According to DFT (r2SCAN), monoclinic Sr2RuSbO6 in P2_1/c has an energy separation to the next valence band of the same spin of 0.00 eV.
At the r2SCAN+U level, orthorhombic MgGaMoO4 in Imma shows an energy separation to the next valence band of the same spin of 0.00 eV.
At the r2SCAN+rVV10 level, monoclinic Cs2FeGaS4 in C2 shows an energy separation to the next valence band of the same spin of 0.01 eV.
According to r2SCAN+U, triclinic K2FeCr2O8·2H2O in P-1 has an energy separation to the next valence band of the same spin of 1.92 eV and a magnitude of the VBM offset between spin channels of 1.12 eV.
According to r2SCAN+U, FrFeCr2O8 in P-3 has an energy separation to the next valence band of the same spin of 0.00 eV.
At the DFT (r2SCAN) level, orthorhombic Tl2CrNpO8 in Cmmm shows an energy separation to the next valence band of the same spin of 0.45 eV.
According to DFT (r2SCAN), CdMnPoO6 in P-31c has an energy separation to the next valence band of the same spin of 0.06 eV.
At the DFT (r2SCAN) level, hexagonal Ba3InRu2O9 in P6_3/mmc shows an energy separation to the next valence band of the same spin of 0.21 eV.
At the DFT (r2SCAN) level, monoclinic Na2AgP2O7 in C2/c shows an energy separation to the next valence band of the same spin of 0.70 eV.
According to r2SCAN+U+rVV10, orthorhombic Zn2CoBr6 in Ibam has an energy separation to the next valence band of the same spin of 0.00 eV.
According to DFT (r2SCAN), Cu3Ga2(SeO3)6 in P21/c has an energy separation to the next valence band of the same spin of 0.14 eV.
At the r2SCAN+U level, monoclinic VMoO5 in Cm shows an energy separation to the next valence band of the same spin of 1.78 eV.
According to r2SCAN+U, orthorhombic Sr2CoInO5 in Cmc2_1 has an energy separation to the next valence band of the same spin of 0.00 eV.
According to r2SCAN+U, TlCeMgCl6 in P-31c has an energy separation to the next valence band of the same spin of 0.00 eV and a magnitude of the VBM offset between spin channels of 1.32 eV.
At the r2SCAN+U level, monoclinic BaMoO3 in Cm shows an energy separation to the next valence band of the same spin of 0.46 eV.
According to DFT (r2SCAN), MgPd2F8 in C2/m has an energy separation to the next valence band of the same spin of 0.01 eV.
According to r2SCAN+U, orthorhombic Ni2(O3)(SO4) in Pmn2_1 has an energy separation to the next valence band of the same spin of 0.00 eV.
At the r2SCAN+U level, RaMn(AsO4)2 in C2/m shows an energy separation to the next valence band of the same spin of 0.10 eV.
According to r2SCAN+U, monoclinic CeEu2TaO6 in P2_1/c has an energy separation to the next valence band of the same spin of 0.00 eV.
At the DFT (r2SCAN) level, monoclinic Ac2Mn2S5 in C2/m shows an energy separation to the next valence band of the same spin of 0.06 eV.
At the r2SCAN+U level, orthorhombic Mg14MnCrO16 in Pmmm shows an energy separation to the next valence band of the same spin of 1.53 eV.
According to DFT (r2SCAN), monoclinic Ca2N2I in C2/c has an energy separation to the next valence band of the same spin of 0.15 eV.
According to r2SCAN+U, monoclinic SrCr2O4 in P2_1/m has an energy separation to the next valence band of the same spin of 0.06 eV.
According to DFT (r2SCAN), Mg2PuOsO8 in Cmmm has an energy separation to the next valence band of the same spin of 0.34 eV.